Calculated properties

1. alpha-cesium lead chloride, using the r2SCAN-rVV10 relaxed structure: G0W0 from r2SCAN computed least direct gap 3.84 eV